Computed values

Compound; Symmetry; Case; Theory; Remark; Ionization potential [eV]; experiment
LuN; Fm-3m; (001) surface, 9.4 Å film; TPSS; -; 3.16; -
orthorhombic tridymite (SiO2); C222_1; (110) surface, 13.2 Å film; PBE+D3(BJ); -; 6.56; SiO2 (amorphous): ionisation energy 9.4 eV
ordered AlP0.5Sb0.5; P3m1; (11-20) surface, 6.1 Å film; HSEsol; -; 5.55; -
Mg2PCl; P-6m2; (11-20) surface, 11.2 Å film; DFT-PBE; -; 4.90; -
ordered PbS0.25Se0.5Te0.25; Cm; 2D slab, 2 layers; WC; doubtful; 4.49; -
ordered Cd0.5Zn0.5O; P3m1; (11-20) surface, 5.2 Å film; DFT-PBE; -; 5.81; -
GaAs; -; (110) surface, 8.2 Å film; MS2; -; 5.17; ionisation energy 5.56 eV (single crystal, (110) face, cleaved surface, photoelectric yield)
LiSbO3; R-3; (11-20) surface, 10.4 Å film; DFT-HSE06; -; 8.54; -
Au2O3; Fdd2; (010) surface, 9.6 Å film; DFT-r2SCAN; -; 6.72; -
ordered Mg0.5Zn0.5Te; R3m; (11-20) surface, 4.4 Å film; HSE06@PBE; -; 6.18; -
B2 CsCl; -; (110) surface, 14.4 Å film; DFT (LDA); -; 5.52; CsCl (Pm-3m): ionisation energy 7.71 eV (photoelectric threshold)
ordered ZnS0.6Se0.2Te0.2; Imm2; (100) surface, 5.9 Å film; DFT-HSE06; -; 5.62; -
In2GaPAs2; P3m1; (11-20) surface, 4.2 Å film; DFT-HSE06; -; 5.68; -
InS; P-6m2; sheet, 2 layers; HSE06+D3(BJ); -; 6.57; -
CaCN2; R-3m; (11-20) surface, 7.4 Å film; HSE06@PBE; -; 5.46; -
SnSiO4; C2221; (110) surface, 15.3 Å film; DFT-HSE06; -; 9.56; -
LiAgCl2; R-3m; (11-20) surface, 7.4 Å film; DFT-PBE; -; 5.83; -
beta-GaAlO3; C2/m; (001) surface, 11.2 Å film; DFT-PBE; -; 6.96; -
ScAlSe3; P3m1; 2D slab, 1 layer; rSCAN; doubtful; 4.65; -
PbZnSSe; P3m1; (11-20) surface, 5.9 Å film; DFT-HSE06; doubtful: the cells may differ in a second way, such as a distortion that only some of them made, so their differences needn't come from the stated change; 5.66; -
ferroelectric NaNO2; -; (100) surface, 3.5 Å film; DFT-PBEsol; -; 5.75; -
AlSe; C2/m; 2D slab, 2 layers; rev-vdW-DF2; -; 5.23; -
Al5P2As3; I-4m2; (100) surface, 4.0 Å film; WC; -; 5.57; -
CdZnAsI; R3m; (11-20) surface, 6.6 Å film; DFT-PBEsol; -; 5.34; -
ordered In0.5Ga0.5Se; Cm; 2D slab, 1 layer; PBE+D3(BJ); -; 5.82; -
Ba2SnPbO6; -; (100)-cut slab, about 9 Å thick, with Se for the outermost O; DFT-r2SCAN; -; 6.46; -
BAlP2; R3m; (11-20) surface, 7.0 Å film; DFT-PBEsol; -; 5.39; -
SnO; -; 2D slab; DFT-PBEsol; -; 5.41; -
LiOH; P4/nmm; 2D slab, 3 layers; r²SCAN+D3(BJ); -; 5.25; -
Pb2CGe; R3m; (11-20) surface, 4.0 Å film; DFT-PBEsol; -; 4.47; -
Al2NP; R3m; (11-20) surface, 8.7 Å film; DFT-PBEsol; -; 5.04; -
ordered PbS0.5Se0.5; R-3m; (11-20) surface, 4.2 Å film; DFT-r2SCAN; -; 4.98; -